DFT results

- H/Ge(110) surface, H-covered everywhere but the reaction site, reaction Si2Cl6(g) → Si2Cl5* + Cl* (dissociative adsorption) at two bonded surface atoms (bare Ge and bare Ge), in-plane supercell area 1.36 nm²: HSE06-D3(BJ)//r²SCAN+rVV10 with a ωB97M-V cluster correction (remark: not checked against measurements) adsorption energy before reaction (negative if bound) -0.61 eV, E(product) − E(separated reactants) -1.67 eV
- ZrCl4 adsorbed at the bare (001) face of monoclinic WO3, coverage 0.92 × 10¹⁴ cm⁻², molecular state: r²SCAN+rVV10 (remark: not checked against measurements) adsorption energy (negative if bound) -1.61 eV